Calculated properties

barium manganese oxide Ba8Mn8O23 (space group Cm) | r²SCAN+U (remark: with a gain too small to trust) | twist of the spin spiral 109 ° per nm | period of the spin spiral 33 Å